First-principles data

When the post-reaction complex of the ligand exchange ZrH3F + SiH4 → ZrH4 + SiH3F in the gas phase (singlet) is calculated with ωB97X-D3(BJ), the Zr–F distance (bond broken in the reaction) is 3.81 Å, the Mayer bond order of the Zr–F bond broken in the reaction is 0.03, the Si–H distance (bond broken in the reaction) is 3.56 Å, the Mayer bond order of the Si–H bond broken in the reaction is 0.00, the d(Zr–H) for the bond formed by the reaction is 1.85 Å and the MBO(Zr–H) for the bond formed during the reaction is 0.97.